formula	functional	remark	reaction energy with each species adsorbed separately [eV]
the reaction CH3C(O)NCH* + O* → CH3C(O)NC* + OH* on Cu(111)	r2SCAN+rVV10//rev-vdW-DF2	not checked against measurements	-0.46